Q: What does r2SCAN+rVV10 give for CaBiO₂Br in I4mm?
A: The theoretical density is 6.21 g/cm³, the energy relative to competing phases is 5 meV atom⁻¹ and the crystal binding energy relative to isolated atoms is 4.52 eV per atom.

Q: What does r2SCAN+U give for MnRuF₇ in P3m1?
A: The largest atom-resolved magnetic moment is 4.12 μ_B, the magnetic polarization J is 0.16 T and the E(lowest non-FM order) − E(FM) is -62 meV per magnetic atom.